## MgZnSe2 (space group Pna21)
PBEsol results
cell volume per atom: 24.2 A^3/atom

## Co₄Hf₃V (space group Im3̄m, no. 229)
PBEsol+SOC results
theoretical bandgap: 0.00 eV